First-principles data

LaSnSbO₆ (space group P312), temperature: 300, carriers: electrons, doping: 19 | r²SCAN's bands with HSE06's correction to the gap (without spin-orbit coupling) | theoretical band gap of the bands used 5.12 eV